Calculated properties

crystal  symmetry  case  functional  E_f (close antisite pair) [eV]
Co1 Fe3  #123  single Co ↔ Fe site swap, charge: 0  r²SCAN  0.00
GaMo4Se8  F-43m  Ga and Mo on each other's sites, charge: 0  r²SCAN  2.96
Ge2 Sb2 Se5  #164  single Ge ↔ Sb site swap, charge: 0  r2SCAN+rVV10  0.03
chromium(II) orthosilicate (Cr₂SiO₄)  #70  single Cr ↔ Si site swap, charge: 0  r2SCAN+U  4.79
In2S  P31m  In and S on each other's sites, charge: 0  r2SCAN+rVV10  0.84
La2 Mg1 O1 Sc1  #123  single Mg ↔ Sc site swap, charge: 0  r²SCAN  0.72
Cu4TiS4  I-42m  Cu and Ti on each other's sites, charge: 0  r²SCAN  2.06
rocksalt tantalum carbide  -  single C ↔ Ta site swap, charge: 0  r²SCAN  16.15